DFT results

Crystal & System & Method & Remark & ε(+1/0) − E$_{VBM}$, GaN [eV] \\
\hline
interstitial H near the interface of Al2SiO5 on GaN(0001) & 2.3 Å into the amorphous Al2SiO5 from interface 2, the N face, (000-1), of GaN against Al2SiO5, bonded to 2 O at charge +1, bonded to 1 Al at charge -1 & DFT-r2SCAN & one site in one model; one charge is only metastable; the H stays a proton, with its electrons on the stack's own atoms; the same calculation in HSE06 missed its lab check & 3.58 \\